Simulation summary

r2SCAN+rVV10 gives amorphous Sn0.76Zr0.14In0.1O1.95 (remark: a learned potential made the glass) a density of 6.419 g/cm³, a Young's modulus of 130.189 GPa, a mean coordination of the cations of 5.985, a mean bond length of 2.090 Å and a formation energy of -2.009 eV/atom.
r2SCAN+rVV10 predicts that amorphous Si0.56Al0.17Ge0.16Zr0.11O1.915 (remark: a learned potential made the glass) has a density of 3.03 g/cm³.
r2SCAN+rVV10 predicts that amorphous La38Zr25Al19Hf18 oxynitride with 34% N (remark: a learned potential made the glass) has a density of 6.068 g/cm³, a Young's modulus of 94.097 GPa, a mean coordination of the cations of 5.531, a mean bond length of 2.249 Å and a formation energy of -2.871 eV/atom.
r2SCAN+rVV10 predicts that amorphous Hf79Al21 oxide (remark: a learned potential made the glass) has a density of 8.353 g/cm³, a Young's modulus of 150.412 GPa, a mean coordination of the cations of 6.019, a mean bond length of 2.061 Å and a formation energy of -3.619 eV/atom.
a learned potential gives amorphous As46S21.6Se22.4Si10 a density of 3.503 g/cm³, a number density of 34.076 atoms/nm³ and a mean coordination of 2.670.
r2SCAN+rVV10 gives amorphous Ti0.34La0.08Te0.58O1.96 (remark: a learned potential made the glass) a density of 5.058 g/cm³, a Young's modulus of 59.581 GPa, a mean coordination of the cations of 4.727, a mean bond length of 2.010 Å and a formation energy of -2.052 eV/atom.
r2SCAN+rVV10 gives amorphous Si0.67Zr0.17Al0.09Ca0.07OxNy (N/(N+O) = 0.28) (remark: a learned potential made the glass) a density of 3.21 g/cm³.
r2SCAN+rVV10 gives amorphous Si0.76Y0.24OxNy (N/(N+O) = 0.69) (remark: a learned potential made the glass) a density of 3.578 g/cm³, a Young's modulus of 160.618 GPa, a mean coordination of the cations of 4.538, a mean bond length of 1.938 Å and a formation energy of -1.847 eV/atom.
r2SCAN+rVV10 predicts that amorphous Ge17In11Se26Te46 (remark: a learned potential made the glass) has a density of 5.275 g/cm³, a Young's modulus of 20.940 GPa, a mean coordination of 2.803, a mean bond length of 2.658 Å and a formation energy of -0.133 eV/atom.
r2SCAN+rVV10 gives amorphous Al0.77La0.23OxNy (N/(N+O) = 0.24) (remark: a learned potential made the glass) a density of 4.06 g/cm³.
DFT (r2SCAN) gives amorphous B11.2Fe80.2Si8.6 (remark: a learned potential made the glass) a density of 7.17 g/cm³.
DFT (r2SCAN) gives amorphous Co65Hf18Nb10Ta7 (remark: a learned potential made the glass) a density of 11.2 g/cm³.
DFT (r2SCAN) predicts that amorphous Si39W61 (remark: a learned potential made the glass) has a density of 13.7 g/cm³.
r2SCAN+rVV10 predicts that amorphous Sn54Al24Zn22 oxide (remark: a learned potential made the glass) has a density of 5.77 g/cm³.
DFT (r2SCAN) predicts that amorphous Nb19Ta16Zr65 (remark: a learned potential made the glass) has a density of 8.164 g/cm³, a mean coordination of 12.49, a mean bond length of 3.139 Å and a formation energy of 0.161 eV/atom.
r2SCAN+rVV10 gives amorphous Si0.69Ca0.26Y0.05OxNy (N/(N+O) = 0.64) (remark: a learned potential made the glass) a density of 3.055 g/cm³, a Young's modulus of 141.741 GPa, a mean coordination of the cations of 4.621, a mean bond length of 2.012 Å and a formation energy of -1.916 eV/atom.